Simulation summary

A Zn atom (bonded to 4 O; 3.56 Å from the defect) at interstitial H (charge -1; as H on metal; nearest metals Zn at 1.6 Å, Zn at 1.7 Å, Zn at 2.7 Å, Zn at 2.9 Å and Zn at 3.0 Å) in amorphous Ga-Zn oxide (Ga:Zn = 1:5) was studied in r²SCAN (remark: such values missed their lab check; a learned potential made the glass; usually not the lowest form at this charge; includes a lasting rearrangement of the glass; the sign means little, as η is near 1), where its ⁶⁷Zn NMR quadrupolar coupling parameter C_Q equals -14.9 MHz and its EFG asymmetry parameter η equals 0.98.
Within DD-r2SCAN, Cd on Ge's site in rutile GeO2 in P42/mnm (in its lowest form at each charge) (remark: not checked against measurements) is found to have a (−1/−2) CTL above the VBM of 2.01 eV, a d(E_T − E_V)/dp, -1/-2 level of 15 meV/GPa and a pressure coefficient of the depth of the (-1/-2) charge transition level below the conduction band edge of 37 meV/GPa.
an unsupported 8-cation-layer (011) slab cleaved from ferroelectric o-Hf0.5Zr0.5O2 (Pca21) (P ∥ c, alternating Hf/Zr planes, 1 HCl(ads)/37 Å² on each face) was studied in r2SCAN on r2SCAN+rVV10 geometries (remark: not checked against measurements; it may have no barrier to the lower form; sensitive to the arrangement of H; only metastable), where its vacuum level step across the film (positive-polarization side minus negative-polarization side) equals -1.99 eV.
Within r²SCAN, Hf in solid solution in IrSi in Pnma, orthorhombic (element-rich limits at μ_i = μ_i(pure element) or where a vacancy formation energy reaches zero, other compounds neglected) (remark: this method missed its lab check) is found to have an Ir-rich equilibrium activation enthalpy of diffusion via V_Ir, with its most stable site as the zero of energy of 5.52 eV and an activation energy for Ir-vacancy-mediated diffusion at equilibrium under Si-rich conditions, referenced to the most stable site of 2.81 eV.
Ir(acac)(CO)2 on Ir(100) (acac: acetylacetonate) was studied in detailed balance with unit sticking on RPBE//rev-vdW-DF2 (remark: the same calculation in rev-vdW-DF2 missed its lab check on binding energies), where its log₁₀ of the desorption rate coefficient in s⁻¹ at 200 °C equals 8.1, its log₁₀ of the desorption rate coefficient in s⁻¹ at 300 °C equals 10.0 and its log₁₀ of the desorption rate coefficient in s⁻¹ at 400 °C equals 11.3.
An In atom (neighbours O at 2.10, 2.13, 2.17, 2.20 and 2.22 Å; nearest metal Zn at 2.99 Å; 2.16 Å from the defect) at an O vacancy with one H 2.7 Å away (charge 0; as H on metal; the missing O was bonded to 1 In and 3 Zn; the metals nearest to the vacant site are Zn at 1.9 Å, Zn at 2.0 Å, In at 2.2 Å, Zn at 2.2 Å and Zn at 3.1 Å) in amorphous In-Ga-Zn oxide (In:Ga:Zn = 5:1:6) was studied in r²SCAN (remark: a learned potential made the glass; it may ionize in a larger cell; this form is never the stable one in HSE06), where its s contribution to the local spin moment in the PAW sphere equals 0.005 electrons, its p component of the local spin magnetization in the PAW sphere equals 0.003 electrons and its d-orbital spin population in the atom's PAW sphere equals 0.002 electrons.
An ordered monolayer of the sulfonic acid C4H10O3S (R-SO3H → RSO3* + ½ H2, R = butyl) on bare Ag(111) substrate (packing density 3.47 molecules/nm², 1 per supercell) was studied in r2SCAN+rVV10 on rev-vdW-DF2 geometries (remark: this kind of calculation missed its lab check; such changes were mostly too negative), where its change in work function after coating (Δφ) equals -0.71 eV.
An In atom (with a share of the trapped electrons; neighbours O at 2.09, 2.13 and 2.19 Å; nearest metal Zn at 2.59 Å; 1.83 Å from the defect) at an O vacancy (charge 0; the missing O was bonded to 2 In, 1 Ga and 1 Zn; nearest metals In at 1.8 Å, Zn at 1.9 Å, In at 2.3 Å, Zn at 3.2 Å and Ga at 3.2 Å) in amorphous In-Ga-Zn oxide (In:Ga:Zn = 1:3:2) was studied in r²SCAN (remark: a learned potential made the glass; includes a lasting rearrangement of the glass), where its Δn_s in the atomic sphere relative to the same atom without the defect equals 0.18.